Compound, Symmetry, System, Functional, Result, measured
Zn2BeCdS4, "P3m1, No. 156", -, PET-OMat-S (machine-learned potential), shear modulus (Hill average) 27.74 GPa; Young's modulus (Hill average) 73.10 GPa; elastic constant C11 99.50 GPa; elastic constant C12 47.86 GPa; elastic constant C13 41.18 GPa; elastic constant C33 147.1 GPa, -
Cu6Pt3NiCo2, "C2/m, No. 12", -, SevenNet-0 (machine-learned potential), shear modulus (Hill average) 45.73 GPa; Young's modulus (Hill average) 126.6 GPa; highest zone-centre vibration of the computed cell 251.8 cm⁻¹; energy of mixing from CoPtCu2 and NiPtCu2 in the R-3m structure 7.801 meV/atom; Poisson's ratio (Hill average) 0.385; longitudinal speed of sound in a polycrystal 4.475 km/s, -
Lu2Zr2S7, Fd-3m, -, PBEsol, shear modulus (Hill average) 24.58 GPa; Young's modulus (Hill average) 67.21 GPa; elastic constant C11 140.4 GPa; elastic constant C12 56.19 GPa; elastic constant C44 16.88 GPa, -
Ru3Ta2Sc, "P4/mmm, No. 123", -, PET-OMAD-S (machine-learned potential), shear modulus (Hill average) 84.02 GPa; Young's modulus (Hill average) 221.6 GPa; elastic constant C11 313.6 GPa; elastic constant C12 161.5 GPa; elastic constant C13 151.1 GPa; elastic constant C33 284.5 GPa, -
MgCaGe, "P6_3mc, No. 186", -, PBEsol, shear modulus (Hill average) 36.90 GPa; Young's modulus (Hill average) 87.07 GPa; elastic constant C11 105.8 GPa; elastic constant C12 35.01 GPa; elastic constant C13 21.68 GPa; elastic constant C33 59.84 GPa, -
CuMgNaF6, "P312, No. 149", -, SevenNet-l3i5 (machine-learned potential), shear modulus (Hill average) 19.48 GPa; Young's modulus (Hill average) 50.22 GPa; elastic constant C11 88.57 GPa; elastic constant C12 39.58 GPa; elastic constant C13 23.27 GPa; elastic constant C33 41.42 GPa, -
CsBr, "P6_3/mmc, No. 194", initial symmetry P63/mmc, PBEsol, shear modulus (Hill average) 5.25 GPa; Young's modulus (Hill average) 13.80 GPa; energy relative to the CsCl type structure 8.36 meV/atom; Poisson's ratio (Hill average) 0.314; longitudinal speed of sound in a polycrystal 2.248 km/s, "CsBr (CsCl structure, Pm-3m): Poisson's ratio = 0.266 (polycrystal, 298 K, Voigt-Reuss-Hill average of single-crystal constants, from single-crystal elastic constants); CsBr (CsCl type, Pm-3m): longitudinal speed of sound = 2.491 km/s (single crystal, 286 K, Hill average of single-crystal constants, ultrasonic pulse); CsBr (Pm-3m): shear modulus = 8.9 GPa (298 K, Hill average of single-crystal elastic constants, ultrasonic), Young's modulus = 22.2 GPa (polycrystal, 300 K, Hill average computed from single-crystal elastic constants)"
SnSi3Ge2N8, "Pm, No. 6", -, PET-OMAD-S+D3(BJ) (machine-learned potential), shear modulus (Hill average) 72.44 GPa; Young's modulus (Hill average) 186.9 GPa; highest zone-centre vibration of the computed cell 987.7 cm⁻¹; energy of mixing from SnSi5N8 and SnGe5N8 in the Pm structure 13.78 meV/atom; Poisson's ratio (Hill average) 0.290; Vickers hardness (empirical estimate) 10.94 GPa, -
KLiMgO2, C2/m, -, PBEsol, shear modulus (Hill average) 30.22 GPa; Young's modulus (Hill average) 77.42 GPa; Poisson's ratio (Hill average) 0.281; longitudinal speed of sound in a polycrystal 6.139 km/s; transverse speed of sound in a polycrystal 3.387 km/s, -
IrRbS2, "R-3m, No. 166", -, PET-MAD-S 1.6+D3(BJ) (machine-learned potential), shear modulus (Hill average) 43.97 GPa; Young's modulus (Hill average) 111.4 GPa; elastic constant C11 171.9 GPa; elastic constant C12 53.40 GPa; elastic constant C13 49.39 GPa; elastic constant C33 96.72 GPa, -
PbSnHgMgP4, "I-4, No. 82", -, PBEsol, shear modulus (Hill average) 25.38 GPa; Young's modulus (Hill average) 66.58 GPa; elastic constant C11 79.29 GPa; elastic constant C12 49.05 GPa; elastic constant C13 48.11 GPa; elastic constant C33 81.55 GPa, -
Sn2GaFe3, "P6/mmm, No. 191", -, PBEsol, shear modulus (Hill average) 68.71 GPa; Young's modulus (Hill average) 175.2 GPa; elastic constant C11 235.3 GPa; elastic constant C12 111.8 GPa; elastic constant C13 55.37 GPa; elastic constant C33 255.0 GPa, -
LaPdBi, F-43m, -, PET-OMAD-S (machine-learned potential), shear modulus (Hill average) 31.82 GPa; Young's modulus (Hill average) 82.03 GPa; elastic constant C11 121.7 GPa; elastic constant C12 36.37 GPa; elastic constant C44 26.10 GPa; Poisson's ratio (Hill average) 0.289, "Young's modulus = 83 GPa (half-Heusler, polycrystal, PEM)"
Sc2MgO, "R-3m, No. 166", -, MACE-MPA-0 (machine-learned potential), shear modulus (Hill average) 49.14 GPa; Young's modulus (Hill average) 122.3 GPa; elastic constant C11 193.5 GPa; elastic constant C12 59.99 GPa; elastic constant C13 32.76 GPa; elastic constant C33 112.9 GPa, -
In5Sb3Te3, "Pmm2, No. 25", -, GAM, shear modulus (Hill average) 11.94 GPa; Young's modulus (Hill average) 30.19 GPa; Poisson's ratio (Hill average) 0.264; longitudinal speed of sound in a polycrystal 2.743 km/s; transverse speed of sound in a polycrystal 1.553 km/s; elastic Debye temperature 149.9 K, -
Ag3Au4, "I4/mmm, No. 139", -, EAM (force field), shear modulus (Hill average) 30.89 GPa; Young's modulus (Hill average) 85.60 GPa; elastic constant C11 181.1 GPa; elastic constant C12 85.08 GPa; elastic constant C13 112.1 GPa; elastic constant C33 141.8 GPa, -